Simulation summary

[rev-vdW-DF2] a 4-layer stack of GaS in AbbA BccB CbbC BaaB stacking, sites lettered from the bottom, anions in capitals (remark: not checked against measurements): spacing between the facing atomic planes of layers 1 and 2 (from the bottom) = 3.109 Å, spacing between the facing atomic planes of layers 2 and 3 (from the bottom) = 3.133 Å, spacing between the facing atomic planes of layers 3 and 4 (from the bottom) = 3.107 Å
[optB86b-vdW] a 6-layer stack of BN in Ab Bc Ab Ca Bc Ca stacking, sites lettered from the bottom, anions in capitals (remark: not checked against measurements): spacing between the facing atomic planes of layers 1 and 2 (from the bottom) = 3.258 Å, spacing between the facing atomic planes of layers 2 and 3 (from the bottom) = 3.249 Å, spacing between the facing atomic planes of layers 3 and 4 (from the bottom) = 3.249 Å, spacing between the facing atomic planes of layers 4 and 5 (from the bottom) = 3.247 Å, spacing between the facing atomic planes of layers 5 and 6 (from the bottom) = 3.255 Å